First-principles data

Q: What does r2SCAN+rVV10 give for Co2Ge (Pnma)?
A: The volume is 11.2 Å³/atom.

Q: What does r2SCAN meta-GGA give for ZnIrHf (Cmcm, No. 63)?
A: The volume is 16.7 Å³/atom.

Q: What does r2SCAN+rVV10 give for MnMgF6 (R-3, No. 148)?
A: The volume is 11.2 Å³/atom.

Task: estimate the vdW-DF3-opt2 result for Ba4O3 (R-3m, No. 166).
Answer: volume 25.6 Å³/atom

Q: What does r2SCAN+D4 give for 1T-HfTe2 (P-3m1)?
A: The volume is 31.5 Å³/atom.

Task: estimate the r2SCAN meta-GGA result for Ba2Ag3In (Cm).
Answer: volume 29.2 Å³/atom

Task: estimate the r2SCAN meta-GGA result for Mn6ErGe6 (P6/mmm, No. 191).
Answer: volume 14.5 Å³/atom

Task: estimate the r2SCAN meta-GGA result for AlLa3Ge3 (Imm2, No. 44).
Answer: volume 25.7 Å³/atom

Task: estimate the r2SCAN meta-GGA result for La4GeTe3 (Cmmm, No. 65).
Answer: volume 33.7 Å³/atom

Q: What does r2SCAN meta-GGA give for SnW3 (Pm-3n, No. 223)?
A: The volume is 16.7 Å³/atom.

Q: What does HSE06+D3 give for bismuth tellurium chloride (BiTeCl) (P63mc, No. 186)?
A: The volume is 31.2 Å³/atom.

Q: What does r2SCAN meta-GGA give for La4Ga2Sn5 (P2/m)?
A: The volume is 28.6 Å³/atom.

Task: estimate the r2SCAN meta-GGA result for HfTi2P (Cmcm).
Answer: volume 16.6 Å³/atom

Q: What does r2SCAN meta-GGA give for Co3Ni5 (Cmmm)?
A: The volume is 10.6 Å³/atom.

Task: estimate the r2SCAN meta-GGA result for AlTiN2 (P4/mmm).
Answer: volume 9.0 Å³/atom

Q: What does r2SCAN+rVV10 give for ZnGaAsS (R3m)?
A: The volume is 21.0 Å³/atom.